Simulation summary

tetragonal Ru₂Al₃ in #139, iron diffusion by exchange with a vacancy, Ru-site substitutional–vacancy pair, vacancy also on the Ru site / PBEsol on r2SCAN geometries (remark: the same calculation in r2SCAN missed its lab check; an upper bound) / activation energy of diffusion at a fixed vacancy concentration: 2.95 eV
anatase polymorph of TiO₂ with substitution of 1 Ti by W and 2 O by N in every 16 formula units, most favorable arrangement found, cell and ions relaxed, space group Pm, axes referred to ideal anatase, a ≤ b / DFT-LDA (remark: the same calculation in r2SCAN+rVV10 missed its lab check) / soft-mode frequency along a: 244 cm-1 / soft-mode frequency along b: 227 cm-1 / soft-mode frequency along c: 341 cm-1 / soft-mode share of the ionic permittivity along a: 0.57 / soft-mode share of the ionic permittivity along b: 0.10 / soft-mode share of the ionic permittivity along c: 0.48
hexagonal tungsten carbide in #187, freestanding [0001]-oriented nanowire, 1.59 nm in diameter,, 54-atom W₂₇C₂₇ repeat unit, axial transport at 300 K / r2SCAN meta-GGA (remark: not checked against measurements; magnetic here, unlike the bulk, perhaps spuriously; functionals differ widely on its moments) / ballistic conductance: 11.1 G₀ / ballistic conductance per cross-sectional area: 0.431 ×10¹⁵ S/m² / ratio to the bulk's ballistic conductance per area: 1.95 / ratio to the bulk's conductivity (at the same constant relaxation time): 1.26 / share of the ballistic conductance in the majority spin channel: 52 %
amorphous In-Zn oxide (In:Zn = 2:1), O atom (bonded to 2 In and 1 Zn at 1.98 to 2.25 Å), defect-free, quenched sample 7 / LAK on r2SCAN geometries (remark: such values missed their lab check; a learned potential made the glass) / quadrupole coupling C_Q of ¹⁷O: 3.50 MHz
bare RuO2(110), etch step *OH + *OH → *O + H2O(g) (H2O forming from OH and a neighbouring OH; once the site has reacted with 2 HBr), 1.18 nm² cell / r2SCAN+rVV10 (remark: not checked against measurements; other bonds change too; r2SCAN+rVV10's magnetism here may be an artefact; the initial surface may have a lower form) / reaction energy (to the separated products, at the best site found): 2.02 eV
In-Ga-Zn oxide (amorphous, 4:1:1 metal atomic ratio), O atom (of a hydroxyl; neighbours In at 2.09 Å (which has 6 O), In at 2.19 Å (5 O); H at 0.976 Å; 0.98 Å from the defect) at interstitial H (charge +1; as a hydroxyl; nearest metals Zn at 2.5 Å, In at 2.6 Å, In at 2.6 Å, In at 3.3 Å and Zn at 3.4 Å), smeared by 1 eV, energy axis anchored to the peak position measured for ZnO / r2SCAN with a full core hole (remark: not checked against measurements; a learned potential made the glass) / peak cross-section of the O K-edge absorption (1st of 2 peaks): 1.17 Mb / peak cross-section of the O K-edge absorption (2nd of 2 peaks): 1.10 Mb
a-Al₂O₃ on a-InGaZnO₄, Zn atom (bonded to 3 O at 1.84 to 1.99 Å; 4.0 Å from the defect's centre; 0.4 Å into the amorphous InGaZnO4 from the interface) at N on O's site with added H (charge +5; spin moment 1 μB; 3.7 Å into the amorphous InGaZnO4 from the interface) in a stack / HSE06 ΔSCF (remark: atoms' shifts narrowly missed their lab check; one small model of the interface; the mean of any spin-split line; includes a wider rearrangement of the stack; an unsure alignment; atoms move off their sites) / core-level Zn 2p binding-energy shift (relative to the same atom without the defect): 2.15 eV
tetragonal (P42/nmc) phase of ZrO₂ with cation-site Y on 6.25% of cation sites and anion-site H on 3.12% of anion sites, zero pressure, one Zr₃₀Y₂O₆₂H₂ SQS / DFT-LDA (remark: not checked against measurements) / mean optical permittivity: 5.57
α-cristobalite SiO2(101) with 4.9 single silanols per nm², band of the O-C stretch of CH3 bonded to O (2 modes per cell) at the reacting site after the step O-H* + SiPh(OMe)3 → O-SiPh(OMe)2* + MeOH, 1.6 nm² cell / rev-vdW-DF2 (remark: the product may have lower forms) / mean length of the stretching bonds: 1.442 Å
CHCHCHCHCH* → CHCHCH* + C₂H₂* on Co/Si-terminated CoSi₂(110) / r2SCAN+rVV10//rev-vdW-DF2 (remark: the same calculation in rev-vdW-DF2 missed its lab check) / activation barrier from the adsorbed reactant: 0.75 eV
homogeneous gas reaction in which SnH₃(CH₃) and AlH₃ swap ligands to yield SnH₄ and AlH₂(CH₃) / PBE0-D3(BJ)//ωB97X-D3(BJ) (remark: not checked against measurements) / activation enthalpy at 298 K (from separated reactants, singlet path): 29.3 kJ/mol
cubic scandium trialuminide in #221, beryllium diffusion by exchange with a vacancy, Al-site substitutional–vacancy pair, vacancy also on the Al site / r2SCAN meta-GGA (remark: not checked against measurements; activation energies built on it missed their lab check) / migration barrier (in all three dimensions): 1.11 eV / top of the highest hop in which the guest moves (above the lowest guest-vacancy pair): 1.02 eV
bond scission in HCOOH* to give HCO* and OH* on Ru(0001) with a pre-existing PF₃ adlayer of density 2.9 nm⁻², A = 1.02 nm² / RPBE//rev-vdW-DF2 / activation barrier from the adsorbed reactant: 0.79 eV / reverse activation barrier from the separately adsorbed products: 0.70 eV / energy of the transition state less that on the clean surface, both relative to the gas: 0.21 eV
Sc–O scission reaction between H₃PO₄ and a water-solvated scandium silicate cluster (Sc(OH)₂(H₂O)-OSi(OH)₃), microsolvated by 3 extra waters, 1 mol/L etchant, metal binds the entering ligand first / ωB97M-V/C-PCM//B3LYP-D4 (remark: this method missed its lab check; the metal has fewer neighbors than in many solids, so may react far more easily than its film; the metal may hold too few waters; ωB97M-V's barriers on metals are below measured ones; forms with a further bridge, which can be much lower, were left out) / Gibbs energy barrier at 25 °C (largest rise from the reactants or any minimum reached first): 53.5 kJ/mol / log10 of the Eyring rate per bond in s⁻¹ (25 °C, 1 mol/L of etchant): 3.4
gas-phase dissociation Ni(OH)(dmamp) → Ni(dmamp) + OH, dmamp: 1-dimethylamino-2-methyl-2-propoxo / B2GP-PLYP-D3(BJ)//ωB97X-D3(BJ) (remark: not checked against measurements; spin-contaminated; an electronic state is unsure) / bond dissociation energy at 0 K: 4.82 eV
substitutional oxygen on the carbon site in the vicinity of the polar-face 4H-SiC/SiO₂ interface, distance 3.6 Å into the 4H-SiC layer from interface 2, 4H-SiC C-face (0001̄) / SiO₂, site with 4 bonds to Si / HISS (remark: one site in one model; one charge is only metastable; the same calculation in HSE06 missed its lab check) / transition level above valence band of 4H-SiC (0/-1): 3.94 eV
hydroxylated monoclinic HfO2(-111), with 2.3 terminal OH and 2.3 bridging OH per nm², band of the antisymmetric N-C stretch of CH3 bonded to N (one mode per cell) at the reacting site after the step O-H* + SiMe2(NMe2)2 → O-SiMe2(NMe2)* + HNMe2, 1.3 nm² cell / r2SCAN+rVV10 (remark: the product may have lower forms) / mean length of the stretching bonds: 1.487 Å / Cartesian force constant between the bond's two atoms (along the bond): 16.4 eV/Å² / share of the named motion in the band: 73 %
unpassivated (010) face of β-Ga₂O₃, ordered monolayer of the carboxylic acid C13H26O2 (R-COOH → RCOO* + H*, R = dodecyl, H* on a surface anion), surface density 4.37 molecules per nm², 3 in each cell / rev-vdW-DF2 (remark: this kind of calculation missed its lab check) / monolayer thickness (from the uncoated surface's top atom to the molecules', not counting H): 14.0 Å
monoclinic IGZO in #10, complex of substitutional tungsten on the indium site and an indium vacancy defect (W_In–Vac_In), Ga and Zn ordered in rows, charge -1, spin 1/2, on the In site with 6 O at a mean 2.19 Å and the In site with 6 O at a mean 2.19 Å, about C1 symmetry, nucleus: Zn with 4 O at 1.96 to 2.03 Å, 3.58 Å from the atom with the most spin / DD-PBE0 on HSE06 geometries (remark: sensitive to the k-mesh) / quadrupole coupling eQVzz/h of ⁶⁷Zn: 8.56 MHz / net spin on the atom (in its Voronoi cell): 0.002 electrons
cluster of 6 tungsten atoms on the bare La₂O₃(0001) surface, hexagonal polymorph / r2SCAN+rVV10 (remark: this method missed its lab check; reactions weren't searched for, so a lower one may exist) / energy of a form that breaks surface bonds, relative to the lowest intact form: -0.08 eV
ordered In₀.₅Ga₀.₅As, lattice As atom given an initial recoil energy, CuAu-ordered ZB, knock-on atom with 2 Ga and 2 In neighbours, 144-atom box at 0 K, recoil direction [0.53 -1 -0.79], 57° off the nearest bond, undeflected path passing 1.5 Å from the In atom 4.7 Å ahead, single 11.9 eV recoil run / HSE06 on r2SCAN geometries (remark: not checked against measurements) / energy stored in the relaxed damage: 6.42 eV
orthorhombic iridium monosilicide in #62, V_Si–Ar complex, Ar coordinated by 6 Ir and 2 Si, vacancy formation energy included, Ar referenced to Ar gas and removed Si to elemental Si / RPBE on rescaled r2SCAN geometries (remark: not checked against measurements) / solution energy (without zero-point energy): 8.33 eV / solution energy (with zero-point energy from r2SCAN): 8.37 eV
otherwise H-passivated 4H-SiC(0001) surface with bilayer-high steps, reaction H(g) + NH2* → NH* + H2(g) (abstraction by a radical) at a surface C atom at a step's edge, H adsorbed on a neighbouring C atom, 2.62 nm² slab cell / ωB97M-V//r2SCAN+rVV10 with a CCSD(T) cluster correction (remark: r2SCAN+rVV10 missed its lab check on barriers) / activation barrier (from the adsorbed state): 0.34 eV / transition-state energy (relative to the separated reactants): 0.32 eV / reverse barrier (from the adsorbed products): 0.91 eV / overall barrier (largest rise from any state to a later one, desorption included): 0.34 eV
isolated slab with 6 metal-atom layers built from bulk antipolar Pbca Hf₀.₅Zr₀.₅O₂ in the (001) orientation, 10.0 x 5.2 x 5.1 Å reference cell for hkl, interleaved Hf and Zr planes, top and bottom surfaces each with 2 H₂O adsorbed per 53 Å² cell / r2SCAN on r2SCAN+rVV10 geometries (remark: the same calculation in r2SCAN+rVV10 missed its lab check; the bare film is only metastable) / energy change from the bare film (per H2O taken up, negative if favorable): -2.304 eV
hafnon (hafnium silicate), complex of substitutional phosphorus on the silicon site and a silicon vacancy defect (P_Si–Vac_Si), charge 0, spin 1/2, about C1 symmetry, nucleus: P with 4 O at 1.54 to 1.55 Å, part of the defect, 4.4 Å from the atom with the most spin / PBEsol on HSE06 geometries (remark: the isotropic part lacks core polarization; in a test radical the isotropic part was over 25% off the all-electron value) / isotropic ³¹P hyperfine coupling a: -0.32 MHz / axial ³¹P hyperfine coupling b (A∥ = a + 2b): 0.43 MHz
aqueous cleavage of the Si-Si bond of Si(OH)3-SiH2PH2 (a cluster model of phosphorus-doped silicon) by water, 3 additional explicit water molecules, pure water, associative pathway, not the lowest one found / ωB97M-V/C-PCM//B3LYP-D4 (remark: this method missed its lab check) / Gibbs energy barrier at 25 °C (largest rise from the reactants or any minimum reached first): 107.7 kJ/mol
ferroelectric Pca2_1 ZrO₂(001) film sandwiched between Ti-terminated TiN(111) electrodes under short-circuit conditions, 8 cation planes thick, rock-salt TiN strained to fit the film, abrupt single-domain model, polarization counted from cubic fluorite, with 1/2 O added and 1/2 H added for each outermost cation at its top interface / RPBE on r2SCAN+rVV10 geometries (remark: not checked against measurements; a band edge is near the Fermi level in r2SCAN+rVV10, so carriers may spill into the film; electrons in the film probably pin an interface's barrier; such voltages were far off in lab checks, mostly with the wrong sign) / built-in voltage (top electron barrier minus bottom, at zero displacement field): 0.21 V
Al₃Sc(111)/O-terminated α-quartz SiO₂(0001) coincidence interface with Ni substituted on Sc sites, areal solute density 1/0.87 nm⁻², commensurate 3:4 surface cells, θ = 30°, ε(SiO₂) = 1.7%, 1.7% / r2SCAN meta-GGA (remark: not checked against measurements; an idealized interface, with no sites tried inside the SiO2; the partner has distorted; a lower structure may exist; the conductor would break within itself first; the fracture surfaces are metastable; the bare oxygen-rich face may have a lower form) / free-surface segregation energy from a substitutional site in bulk Al3Sc (negative if bound) (solute on the Al3Sc fracture surface): -1.68 eV
diamond cubic silicon, complex of a substitutional indium dopant and chromium in an interstitial position (In_Si–Crᵢ), charge 0, spin 5/2, about C3v symmetry, nucleus: In with 4 Si at 2.45 to 2.60 Å and 1 Cr at 2.64 Å, part of the defect, 2.64 Å from the atom with the most spin / r2SCAN on HSE06 geometries / net spin on the atom (in its Voronoi cell): 0.057 electrons
Ga on Hf's site near the interface of amorphous HfO2 on amorphous InGaZn4O7, 0.7 Å into the amorphous HfO2 from interface 1, at a site bonded to 5 O / HISS (remark: one site in one model; a metastable level in HSE06; involves a charge at which the stack's own anions bond to each other; the same calculation in HSE06 missed its lab check) / transition level above valence band of amorphous InGaZn4O7 (+1/0): 2.09 eV
amorphous indium-gallium oxide (3:1 In:Ga), H atom (neighbours Ga at 1.65 Å (which has 4 O), In at 1.81 Å (5 O); nearest O at 2.44 and 2.47 Å; H at 2.08 Å) at an O vacancy holding two H (charge 0; as two H on metals; the missing O was bonded to 3 In and 1 Ga; nearest metals Ga at 2.1 Å, In at 2.2 Å, In at 2.2 Å, In at 2.3 Å and In at 3.6 Å) / LAK on r2SCAN geometries (remark: such values missed their lab check, which had only other elements; a learned potential made the glass) / quadrupole coupling C_Q of ²H: 0.084 MHz / field-gradient asymmetry η: 0.31
clean Ge(001)-(2×1) apart from the reaction site, reaction CH3* + H* → CH4(g) (recombinative desorption) at neighbouring atoms of two dimers in one row (Ge-CH3 and Sn-H), surface supercell of 2.56 nm² / HSE06-D3(BJ)//r2SCAN+rVV10 (remark: not checked against measurements) / reaction energy (to the separated products): 0.27 eV / reaction energy (to the adsorbed products, before desorption): 0.29 eV / desorption energy of the gaseous product: -0.02 eV